Calculated properties

## silanol-terminated SiO2 (α-cristobalite, (101) face) with 4.9 single ≡Si–OH sites per nm², surface O atom (bonded to 2 Si, and to Hf of the adsorbate; 1.3 Å below the adsorbate-free surface's top heavy atom) beside intact adsorbed HfCl4, surface coverage 0.61 nm⁻²
HSE06 ΔSCF on r2SCAN+rVV10 geometries results
remark: its lab check passed, but had no case like this
oxygen 1s ionisation energy referred to the adsorbate-free surface's vacuum level after calibration against a single measured line: 538.97 eV
XPS chemical shift of O 1s from the substrate component: 1.01 eV

## neutral Kr atom interacting with a neutral Ta atom in vacuum, collision: head-on, energy: CM frame, electronic state: lowest found
scalar-relativistic ωB97M-V results
remark: not checked against measurements
apsis of the collision at 300 eV: 0.929 Å
apsis of the collision at 1000 eV: 0.683 Å
apsis of the collision at 3000 eV: 0.505 Å

## O-site F dopant in low-density a-InGaZnO4 (5.53 g/cc), at an O site originally bonded to Zn at 2.07 Å, In at 2.09 Å, In at 2.15 Å, Zn at 2.17 Å, Fermi level at the conduction band minimum, against ½F2 and ½O2
DD-PBE0 results
remark: a learned potential made the glass; not checked against measurements; one site in one model
ΔEf (charge +1): -0.47 eV

## Si-I, V_{Si}-mediated As_{Si} diffusion, path: the lowest for long-range travel, charge 0
r²SCAN results
remark: a rival form or path lies close; this method missed its lab check
pressure derivative of the migration barrier, dE_m/dP: -10.4 Å^3
rate of change of the diffusion barrier with equibiaxial tensile strain in the (001) plane, lowest value over orientations: 46 meV/%
rate of change of the diffusion barrier with equibiaxial tensile strain in the (001) plane, highest value over orientations: 104 meV/%
lower limit over orientations of the slope of hopping barrier versus tensile strain, uniaxial loading along [110]: -64 meV/%
(∂Em/∂ε)_max over orientations, uniaxial stress along [110], tension positive: 111 meV/%

## dissociation step Mo(NH)Br4(ad) → MoBr4(ad) + NH(ad) on β-Mo2N(001) with mixed Mo/N termination
rev-vdW-DF2 results
remark: this method puts whole depositions too far uphill
ΔE_rxn (species adsorbed separately): -0.62 eV

## clean TiN(100) surface, reaction MoOF4 → MoOF4* (between the inhibitors) at a full inhibitor layer of butanethiol (bound by BuSH → C4H9S* + ½ H2; 5.6 per nm²), less one molecule per cell,, in-plane cell area 1.78 nm², pressure of the gas 10 Pa
transition-state theory on rev-vdW-DF2//r2SCAN+rVV10 results
remark: not checked against measurements; from a constrained structure, not a true saddle; the adsorbed precursor is ionized, so this holds only at about one per cell; the reference layer relaxed to a lower form; the top may be a constrained point on the way into the layer; with estimated vibrations
log10 k_fwd (k_fwd in s⁻¹, adsorbed reactant) at 400 °C: 7.6

## bulk MgO crystal (Fm-3m), etch reaction MgO(s) + 2 CH3OH(g) → Mg(OCH3)2(g) + H2O(g)
rev-vdW-DF2//r2SCAN+rVV10 results
remark: only r2SCAN+rVV10 has a lab check's verdict
total reaction energy per atom removed: 2.92 eV

## ferroelectric LiNbO3 (R3c), interstitial P
r2SCAN with HSE06 band edges + a polaron self-interaction correction results
remark: a lower state may be missing; such peaks were too low in GaN
free-to-bound emission peak (radiative hole capture, initial q = +2): 3.64 eV

## aqueous cleavage of the Ge-Ge bond of GeH3-GeH3 (a cluster model of germanium) by F⁻, direct reaction in 1 M etchant without forming an adduct, 3 extra explicit solvent waters
r2SCAN-D4/SMD//B3LYP-D4 results
remark: this method missed its lab check; no saddle was found, so a constrained structure stands in for it
free energy of TS1 (forming Ge-F, breaking Ge-Ge) relative to isolated reactants at 25 °C: 138.1 kJ mol⁻¹
ΔG_TS2 relative to the free reactants (Ge-O bond forming, T = 25 °C): 139.0 kJ mol⁻¹

## first intermediate in the aqueous cleavage of the Ga-O bond of Ga(OH)2(H2O)-OSi(OH)3 (a cluster model of a silicate of Ga) by HF2⁻, 3 further explicit waters, etchant at 1 mol/L, a path on which the metal first binds the new group; at this point: with the bond whole and a new group other than water on the metal
B3LYP-D4/C-PCM results
Ga–O(leaving group) distance: 1.828 Å
Ga-F bond length (entering group): 1.815 Å
angle between the newly formed bond and the leaving-group bond: 110 deg

## monoclinic (P21/c) Hf0.25Zr0.75O2 with uncompensated vacancies on 4.69% of the O sites, stress-free, one quasi-random Zr24Hf8O61 cell
r²SCAN results
remark: not checked against measurements
smallest pseudocubic lattice constant: 5.138 Å
intermediate edge length of the pseudocubic cell: 5.216 Å
longest edge of the pseudocubic cell: 5.300 Å

## Si interstitial inside the layer of free-standing monolayer 2H-WSe2
rev-vdW-DF2 results
stable defect charge q (EF = midgap): 0.00 e

## amorphous oxide of In and Zn in the atomic ratio 1:5, O atom (of a hydroxyl; neighbours Zn at 2.00 Å (which has 4 O), Zn at 2.07 Å (4 O), In at 2.22 Å (5 O); H at 0.983 Å; 0.98 Å from the defect) at an O vacancy holding two H (charge +2; as one H on metal and a hydroxyl; the missing O was bonded to 1 In and 3 Zn; nearest metals Zn at 1.9 Å, Zn at 2.2 Å, In at 2.3 Å, Zn at 2.8 Å and Zn at 3.1 Å)
r2SCAN ΔSCF results
remark: a learned potential made the glass; without the cell's charged background, about 0.2 eV higher per unit of positive charge
O 1s core-level shift (CLS) from the mean O binding energy in the pristine film: 2.10 eV

## Langmuir–Hinshelwood step SiH4* + Cl* → SiH3* + HCl* on the (111) surface of Rh precovered with 6.0 Cl per nm², periodic surface cell of 1.01 square nanometres
optB88-vdW//rev-vdW-DF2 results
remark: not checked against measurements; a pose with a barely broken bond is lower; an adsorbed state may be short-lived; it may split as it lands; a bond is so stretched that an adsorbate may be little more than its pieces
ΔE_rxn (species adsorbed separately): -0.01 eV

## Ga2O3 with an amorphous structure, Ga atom (bonded to 5 O; to 4 O without the defect; 3.97 Å from the defect) at an O vacancy (charge 0; the missing O was bonded to 3 Ga; nearest metals Ga at 1.4 Å, Ga at 1.5 Å, Ga at 2.3 Å, Ga at 3.2 Å and Ga at 3.6 Å)
r²SCAN results
remark: not checked against measurements; a learned potential made the glass; with the core hole its sign may differ
initial-state Ga 1s core-level binding energy shift relative to the Ga average in the defect-free film: -0.67 eV
initial-state ΔBE(Ga 1s) vs. the same atom without the defect: -0.29 eV

## reaction of adsorbed cyclo[CCHCH(O)CHCH] with adsorbed O to adsorbed cyclo[CCCH(O)CHCH] and OH on Ir(211)
optB88-vdW//rev-vdW-DF2 results
remark: the same calculation in rev-vdW-DF2 missed its lab check
E_act vs. separately adsorbed reactants: 1.60 eV